First-principles data

When ordered MnSi₁.₅Ge₀.₅ (space group Amm2) is calculated with DFT (LDA), the mixing enthalpy with respect to I4/mmm MnSi₂ and I4/mmm MnGe₂ is 28.02 meV per atom.